Simulation summary

crystal	symmetry	case	theory	remark	result
HfF4(100)	-	reaction Hf* + 4 F* + PEt3(g) → Hf vacancy + HfF4(PEt3)(g) at a top Hf atom (originally bonded to 6 F), 1.52 nm² cell	r2SCAN+rVV10	not checked against measurements	ΔE_rxn per atom removed (overall reaction) 2.58 eV
gaseous Ga(OAc)	-	name: (acetato)gallium	PBE0-D3(BJ)//ωB97X-D3(BJ)	not checked against measurements	vertical ionization potential 9.08 eV; adiabatic IP 8.84 eV
the aqueous cleavage of the Ge-Si bond of Ge(GeH3)(SiH3)(OH)-SiH3 (a cluster model of SiGe) by HF	-	3 further explicit waters, etchant at 1 mol/L, direct path with no adduct	r2SCAN-D4/SMD//B3LYP-D4	this method missed its lab check; the change with temperature is unreliable; ωB97M-V's barriers for Ge and SiGe are far above those from measured etch rates	base-10 logarithm of the per-bond Eyring rate in s⁻¹ at 80 °C and an etchant concentration of 1 mol L⁻¹ -10.3
a free-standing (010) film of 5 cation layers cut from antipolar orthorhombic (Pbca) Hf0.5Zr0.5O2	-	indexed on a 10.0 × 5.2 × 5.1 Å cell, Hf and Zr in alternate planes, bare	r2SCAN+rVV10	not checked against measurements; the k-mesh can miss a band edge	IE (higher-E_vac face) 8.31 eV; ionisation energy on the lower-vacuum-level side 7.43 eV; EA (higher-vacuum-level surface) 4.78 eV; χ (surface with lower E_vac) 3.89 eV; theoretical E_gap (counting any surface states) 3.53 eV
wurtzite ZnO	P63mc	Mg on Zn's site, neutral	r2SCAN	-	Mg off-centering distance d_off 0.01 Å
reaction Ru(C6H6)(chd)(g) + 5 CH3CH2OH(g) → Ru(s) + 5 CH3CHO(g) + 6 C2H4(g)	-	chd: 1,3-cyclohexadiene	ωB97M-V with measured sublimation enthalpies	this method missed its lab check	reaction enthalpy at 298 K 3.80 eV
diamond-cubic Ge	Fd-3m	vacancy of Ge next to interstitial F, net spin 1 μB at charge 0 and 2 μB at charge -1	HISS + one-dimensional multiphonon theory with HSE06 coupling	the spin is unsure; other routes probably dominate; such values missed their lab check badly, and real capture can be far faster	σ_n(T = 300 K) for direct multiphonon capture of an electron at a defect of charge 0 1.8e-21 cm²
gas-phase dissociative ionization e⁻ + GeMe3(acac) → GeMe2(acac) + CH3⁺ + 2 e⁻	-	acac: acetylacetonato	ωB97M-V//ωB97X-D3(BJ)	not checked against measurements	reaction threshold energy from thermochemistry at 0 K 12.26 eV
porous low-k organosilicate glass (SiCOH) with two methyl groups per three Si atoms (simulated as Si₂₇C₁₈O₄₅H₅₄)	-	reaction Si-CH3 + H2 → Si-H + CH4 of one molecule with one Si-CH3 bond, at the transition state for a single 1.84 Å bond selected for its low TS energy, attacked Si coordinated by 3 O and 1 C, leaving C by 3 H and 1 Si at 110°, 111° and 111° to that bond	r2SCAN+rVV10	the glass is a bond-switching model; other bonds change too	magnitude of the imaginary frequency with all other glass atoms fixed 1243 cm-1; d(Si–C) between the attacked and leaving atoms 2.16 Å; d(Si–H) between the attacked atom and the attacking atom from the molecule 1.72 Å; distance between the molecule's attacking and transferred hydrogen atoms 1.14 Å; C(leaving)–H(transferred) distance 1.35 Å
wurtzite GaN alloyed with Sc at 25% of the cation sites	-	(0001)-oriented film at +2% biaxial strain, single Ga₃₆Sc₁₂N₄₈ special quasirandom structure	r2SCAN	the same calculation in r2SCAN+rVV10 missed its lab check	ε_∞ perpendicular to c 5.78; ε∞ (E ∥ c) 5.88
amorphous oxide with a metal composition of In:Ga:Zn = 4:2:3	-	O atom (bonded to 1 Ga and 2 Zn; to 1 In, 1 Ga and 2 Zn without the defect; 3.68 Å from the defect) at interstitial H (charge +1; as a hydroxyl; nearest metals Zn at 2.3 Å, Zn at 2.4 Å, Zn at 2.8 Å, In at 2.9 Å and Zn at 2.9 Å)	r2SCAN	not checked against measurements; a learned potential made the glass; without the cell's charged background, about 0.2 eV higher per unit of positive charge; with the core hole its sign may differ	initial-state ΔBE(O 1s) vs. the O mean in the defect-free film 0.34 eV; O 1s BE shift (initial state only, same atom, defective minus pristine) 0.43 eV
scandium- and hydrogen-doped tetragonal HfO₂ (space group P42/nmc) with Sc on 3.12% of the cation sites and H on 1.56% of the anion sites	-	cell and ions relaxed to zero stress, single Hf₃₁ScO₆₃H SQS cell	r2SCAN+rVV10	not checked against measurements	direction-averaged optical permittivity 4.78